DFT results

Task: estimate the RPBE//rev-vdW-DF2 result for the reaction Al(dmap)I* → AlI* + dmap* on Al-terminated θ-CuAl2(001) (dmap: 1-dimethylamino-2-propoxide) (remark: DFT didn't follow the whole path).
Answer: activation energy from the adsorbed reactant 1.47 eV

Q: What does RPBE//r2SCAN+rVV10 give for the reaction SiH3CH3(g) → SiH2CH3* + H* (dissociative adsorption) at two bonded surface atoms (bare Si and bare Si) on H-covered Si(110) surface, apart from the reacting sites (1.25 nm² surface cell) (remark: not checked against measurements)?
A: The reactant adsorption energy (negative if bound) is 0.10 eV and the energy of the product relative to the separated reactants is -1.63 eV.

Q: What does ωB97M-V//ωB97X-D3(BJ) give for gaseous SiH(tBu) (name: (tert-butyl)hydridosilicon) (remark: not checked against measurements)?
A: The EA_ad is 0.79 eV.

Q: What does ωB97M-V//r2SCAN+rVV10 give for the reaction O-Hf(NEtMe)3* + HCOOH → O-Hf(NEtMe)2(O2CH)* + HNEtMe (co-reactant's ligand exchange; following O-H* + Hf(NEtMe)4 → O-Hf(NEtMe)3* + HNEtMe; the grafted Hf is bonded to one O and one OH of the surface) on α-cristobalite SiO2(101) with 4.9 single silanols per nm² (1.63 nm² cell) (remark: not checked against measurements; includes a rearrangement after desorption; other bonds change too)?
A: The energy required to desorb the gaseous product is -0.21 eV.

Task: estimate the ωB97M-V/SMD//B3LYP-D4 result for the third transition state in the aqueous cleavage of the Si-Ge bond of Si(OSiH3)3-GeH3 (a cluster model of SiGe under its native oxide) by HF2⁻ (3 further explicit waters, etchant at 1 mol/L, associative path; at this point: 2 H transfers).
Answer: q_IAO(central Si) 1.99 e and leaving-germanium IAO charge -0.18 e

Task: estimate the DFT-HSE06 result for substitutional Cl on the O site in ferroelectric lithium tantalate [R3c] (Δμi = 0 for all elements, relative to the elemental phases) (remark: not checked against measurements).
Answer: E_form (EF at midgap) 2.27 eV, preferred defect charge q with the electron chemical potential at mid-gap 1 e, formation energy (charge +1, Fermi level at VBM) -0.47 eV and formation energy (charge 0, Fermi level at VBM) 4.67 eV

Q: What does DFT-r2SCAN give for an Al vacancy in Pt2Al3 [P-3m1] (remark: not checked against measurements)?
A: The migration volume in the basal plane is 5.7 Å³, the ν* (Vineyard), ⊥ c is 13 THz and the absolute value of the imaginary vibrational frequency at the transition state for diffusion within the basal plane is 4.3 THz.

Q: What does DFT (LDA) give for Ga-doped polar orthorhombic ZrO2 (Pca2₁) with Ga on 6.25% of cation sites and charge-compensating vacancies on 1.56% of O sites ((001)-oriented film, ε = 0% (biaxial), one Zr30Ga2O63 special quasirandom structure, monodomain, x1 along the long cell axis, x3 along P referenced to fluorite) (remark: not checked against measurements)?
A: The piezoelectric constant e33 is -1.32 C/m2, the piezoelectric constant e31 is -0.27 C/m2, the piezoelectric constant e32 is -1.68 C/m2, the piezoelectric constant e15 is -0.05 C/m2 and the piezoelectric constant e24 is 1.10 C/m2.

Task: estimate the PBEsol (partly with r2SCAN force constants) + T-matrix and Boltzmann transport result for an O interstitial in β-silicon nitride [P63/m] (q = -2, defect density 1×10²⁰ cm⁻³, without phonon-carrier scattering, orientational average) (remark: the same calculation in r2SCAN missed its lab check on dopants that give free carriers; the defect's scattering is probably a little low; this method makes the pure crystal's conductivity far too high; a defect's relative effect may be much too large).
Answer: decrease in the lattice contribution to the thermal conductivity at 300 K 44 %

Q: What does PBEsol + Boltzmann transport with a constant mean free path give for dinickel boride [I4/mcm] (r2SCAN-optimized geometry) (remark: not checked against measurements)?
A: The orbital MR (B ⊥ I, Bλ = 100 T nm, three-axis average) is 0.63 %, the orbital MR (B ⊥ I, Bλ = 1000 T nm, three-axis average) is 20 %, the longitudinal orbital magnetoresistance Δρ/ρ at Bℓ = 100 T nm, averaged over three axes is 0.22 % and the longitudinal orbital magnetoresistance Δρ/ρ at Bℓ = 1000 T nm, averaged over three axes is 8.2 %.

Task: estimate the optB88-vdW//r2SCAN+rVV10 result for the reaction Mo(MeCp)(CO)2(NO) → O* + C8H7MoNO2* (Mo(MeCp)(CO)2(NO) = dicarbonyl(methylcyclopentadienyl)(nitrosyl)molybdenum) at a full inhibitor layer of acetic acid (bound by AcOH → C2H3O2* + ½ H2; 5.6 per nm²) on clean TiN(100) (1.78 nm² supercell) (remark: not checked against measurements; the top may be a constrained point on the way into the layer).
Answer: ETS − E(separated reactants) 3.14 eV and change in transition-state energy on inhibition, inhibited minus uninhibited, most favourable site on each surface 5.26 eV

Q: What does PBE0-D3(BJ)/SMD//B3LYP-D4 give for the breaking of the Si-N bond by F⁻(aq) in silicon nitride modeled as the cluster Si(NH2)2F-NHSiH3 (no further explicit waters, etchant at 1 mol/L, associative path) (remark: this method missed its lab check; the change with temperature is unreliable; with so few waters the separated reactants lie too high, so the etchant seems too reactive; ωB97M-V's Si-N barriers are far below those from measured etch rates)?
A: The log10 k (Eyring, per bond, k in s⁻¹, 80 °C, 1 M etchant) is -5.0.

Task: estimate the r2SCAN+rVV10 result for the removal of one surface atom as SO2(g) on single-layer MoS2 sheet with 5.7 sulfur atoms removed per square nanometer and 2 O put in place of each (1.40 nm² surface cell) (remark: not checked against measurements; a rebuilt layer, which a real surface needn't reach; an upper bound).
Answer: removal energy at the easiest site found, with any ligands taken from the surface 1.87 eV

Task: estimate the PBE0-D3(BJ) result for gaseous GeMe2F2.
Answer: r(Ge-C) between the central atom and the ligand 1.919 Å, r(Ge-F) between the central atom and the ligand 1.733 Å, partial charge on the central Ge from IAO population analysis 1.56 e and central-atom Ge charge from Bader charge analysis 2.11 e

Task: estimate the HSE06 on r2SCAN geometries result for an O atom (bonded to 1 In, 1 Ga and 2 Zn; to 2 In and 1 Ga without the defect; 3.56 Å from the defect) at an O vacancy holding one H (charge -1; as H on metal; the missing O was bonded to 1 In and 3 Zn; nearest metals Zn at 1.7 Å, Zn at 1.9 Å, Zn at 2.6 Å, In at 3.1 Å and Ga at 3.3 Å) in amorphous InGaZnO4 (remark: such values missed their lab check; a learned potential made the glass; metals trap two of the electrons, and in HSE06 such forms are almost never as stable as charge +1).
Answer: nuclear quadrupole coupling constant C_Q of ¹⁷O -2.84 MHz

Task: estimate the r2SCAN+rVV10 result for a 4-atom W cluster on bare AlN(10-10) (lowest heaped or upright form).
Answer: shortest W-W bond length in the cluster 2.19 Å, minimum distance to surface N atoms 2.06 Å, net Bader charge of the cluster -0.05 e, Σm_Hirshfeld over the cluster atoms (spin only) 0.0 μ_B and adhesion energy relative to the free cluster frozen in its supported geometry (positive = bound) 7.83 eV

Task: estimate the DFT-r2SCAN result for an In atom (bonded to 6 O; 2.73 Å from the defect) at an O vacancy holding two H (charge +2; as one H on metal and a hydroxyl; the missing O was bonded to 2 In, 1 Ga and 1 Zn; nearest metals In at 2.0 Å, In at 2.2 Å, Ga at 2.2 Å, Zn at 2.9 Å and Ga at 3.4 Å) in amorphous In-Ga-Zn oxide (In:Ga:Zn = 3:1:2) (remark: not checked against measurements; a learned potential made the glass; without the cell's charged background, about 0.2 eV higher per unit of positive charge; with the core hole its sign may differ).
Answer: In 1s XPS binding energy shift (initial-state approximation) referenced to the mean of all In sites in the defect-free film -0.32 eV and initial-state ΔBE(In 1s) vs. the same atom without the defect 0.33 eV

Task: estimate the HSE06 on r2SCAN geometries result for a Zn atom (bonded to 5 O; to 6 O without the defect; 3.84 Å from the defect) at an O vacancy holding one H (charge +1; as H on metal; the missing O was bonded to 4 In; nearest metals In at 2.0 Å, In at 2.3 Å, In at 2.6 Å, In at 2.6 Å and In at 3.5 Å) in amorphous In-Ga-Zn oxide (In:Ga:Zn = 4:1:1) (remark: such values missed their lab check; a learned potential made the glass).
Answer: ⁶⁷Zn NQCC (C_Q) 15.5 MHz

Q: What does LAK on r2SCAN geometries give for an O atom (bonded to 4 In; 2.71 Å from the defect) at interstitial H (charge -1; as H on metal; nearest metals In at 1.9 Å, In at 2.0 Å, In at 2.7 Å, Zn at 2.9 Å and In at 3.2 Å) in amorphous In-Ga-Zn-O (In:Ga:Zn = 3:1:1) (remark: such values missed their lab check; a learned potential made the glass; usually not the lowest form at this charge; includes a lasting rearrangement of the glass)?
A: The nuclear quadrupole coupling constant C_Q of ¹⁷O is -2.10 MHz.

Q: What does r2SCAN+rVV10 on r2SCAN geometries give for a single interstitial Mg atom in a-SiO2 (averaged over the lowest-energy site in each cell) (remark: not checked against measurements; a learned potential made the glass)?
A: The (2+/0) CTL above the VBM is 3.42 eV.

Task: estimate the LAK on r2SCAN geometries result for a Zn atom (bonded to 4 O; 2.05 Å from the defect) at an O vacancy holding one H (charge -1; as H on metal; the missing O was bonded to 2 In and 2 Zn; nearest metals Zn at 1.9 Å, Zn at 2.0 Å, In at 2.2 Å, In at 2.4 Å and Zn at 3.3 Å) in amorphous oxide of In and Zn in the atomic ratio 1:2 (remark: such values missed their lab check; a learned potential made the glass; it may ionize in a larger cell; metals trap two of the electrons, and in HSE06 such forms are almost never as stable as charge +1).
Answer: ⁶⁷Zn NQCC (C_Q) -27.6 MHz

Q: What does scalar-relativistic r2SCAN give for a neutral S atom interacting with a neutral Ta atom in vacuum (lowest state found, E(AB) − E(A) − E(B)) (remark: not checked against measurements; lacks spin-orbit coupling, which matters here)?
A: The interatomic potential energy U(r) at r = 1.5 Å is 8.503 eV, the interatomic potential energy U(r) at r = 1.6 Å is 2.603 eV, the interatomic potential energy U(r) at r = 1.8 Å is -3.660 eV and the interatomic potential energy U(r) at r = 2 Å is -5.753 eV.

Q: What does harmonic transition-state theory on RPBE//rev-vdW-DF2 give for the reaction NBN* → BN* + N* on Ir(211) (remark: the barrier may be too low, as DFT didn't follow the whole path)?
A: The log10 of the forward rate constant in s⁻¹ at 200 °C is 7.5, the log10 of the forward rate constant in s⁻¹ at 300 °C is 8.5, the log10 of the forward rate constant in s⁻¹ at 400 °C is 9.1 and the log10(k_rev/s⁻¹) at 300 °C, per site at unit coverages is -2.1.

Q: What does r2SCAN-D4//ωB97X-D3(BJ) give for the gas-phase dissociative ionization e⁻ + GaMe3(CO) → GaMe3 + CO⁺ + 2 e⁻ (remark: not checked against measurements)?
A: The thermodynamic threshold (T = 0 K) is 14.03 eV.

Q: What does LAK on r2SCAN geometries give for c-Ge (Fd-3m) at a substitutional As doping level of 2.0×10²⁰ cm⁻³ (atomic fraction 0.463%) (neutral dopants arranged periodically, fixed undoped r2SCAN cell, without spin-orbit interaction, Ec evaluated at L) (remark: the same calculation in HSE06 missed its lab check; the sampled k-points may miss some valleys)?
A: The EF − EV is 0.913 eV, the increase in the optical gap ΔEg,opt is 0.134 eV, the optical m* for n-type carriers is 0.158 m_e and the Drude plasma frequency is 1.33 eV.

Task: estimate the B3LYP-D4/C-PCM result for the first intermediate in the aqueous cleavage of the Si-Si bond of SiF-Si across the dimer of a nine-atom cage cut from Si(100) and capped with H (a cluster model of silicon) by HF (3 further explicit waters, etchant at 1 mol/L, associative path; at this point: adduct).
Answer: Si–Si_LG distance (LG: leaving group) 2.382 Å

Q: What does binary-encounter-Bethe (BEB) theory on Hartree-Fock orbitals with an ωB97M-V threshold give for gaseous C3H6 (name: propene) (remark: not checked against measurements)?
A: The electron-impact total ionization cross section (TICS) at 10 eV is 0.0316 Å², the electron-impact total ionization cross section (TICS) at 12 eV is 0.344 Å², the electron-impact total ionization cross section (TICS) at 15 eV is 0.923 Å², the electron-impact total ionization cross section (TICS) at 20 eV is 2.53 Å², the electron-impact total ionization cross section (TICS) at 30 eV is 5.08 Å² and the electron-impact total ionization cross section (TICS) at 50 eV is 7.23 Å².

Q: What does ωB97M-V//r2SCAN+rVV10 give for the reaction Si-H* + SiMe3(NMe2) → Si-SiMe3* + HNMe2 (ligand exchange on a hydrogen-ended surface) on Si0.5Ge0.5(100)-(2×1), with one H on each dimer atom (1.22 nm² cell) (remark: not checked against measurements; one random arrangement of the alloy)?
A: The activation barrier from the adsorbed state is 1.27 eV, the saddle-point energy relative to the separated reactants is 0.74 eV, the reverse activation barrier measured from the adsorbed final state is 0.99 eV and the overall energy barrier including desorption (largest rise from any state to a later one) is 1.27 eV.

Q: What does DFT-r2SCAN give for S replacing Al at the coincidence interface between RuAl(110) and Ti(0001) (substituting on the most open Al site, one solute atom per 1.26 nm², matched at 10:18 surface cells, rotated by 5.3°, Ti strained by -2.2% and -4.2%) (remark: not checked against measurements; an idealized interface, with no sites tried inside the Ti)?
A: The solute segregation energy, referenced to a substitutional site in bulk RuAl (negative values favour segregation) is -0.44 eV.

Task: estimate the r2SCAN+rVV10 result for the reaction BH2* → BH* + H* (decomposition of an adsorbed fragment; the group's H moves to a surface Si atom that is two bonds from its site) at two neighbouring top atoms (Si-BH2 and bare Si) on otherwise H-covered 4H-SiC(0001) (0.98 nm² cell) (remark: this method missed its lab check on barriers).
Answer: forward activation energy 0.61 eV and reverse activation barrier Ea(rev) 0.17 eV

Task: estimate the HSE06 + Boltzmann transport with a constant mean free path result for Ba5Pb3 [I4/mcm] (r2SCAN structure) (remark: the same calculation in r2SCAN missed its lab check; the structure isn't fully relaxed; its Fermi surface is small, so slight doping could change this greatly; so anisotropic that a polycrystal's value can lie far from the mean).
Answer: ordinary Hall effect (OHE) coefficient in a weak a-axis magnetic field at 295 K (negative for electrons) -133 ×10⁻¹⁰ m³/C, ordinary part of the weak-field Hall coefficient at 295 K for H//c (RH < 0 if electron-like) 271 ×10⁻¹⁰ m³/C and ordinary ⟨RH⟩ (295 K, B → 0, orientation average) 1.77 ×10⁻¹⁰ m³/C

Task: estimate the r2SCAN+rVV10//rev-vdW-DF2 result for the reaction Ru(dmbd)(CO)3* → Ru(CO)3* + dmbd* on Ru(10-11) (dmbd: 2,3-dimethylbutadiene) (remark: the same calculation in rev-vdW-DF2 missed its lab check; it probably has a faster way to split; only an estimate, as no saddle converged).
Answer: activation energy from the adsorbed reactant 0.65 eV and apparent activation barrier, referenced to the gas-phase reactant -4.52 eV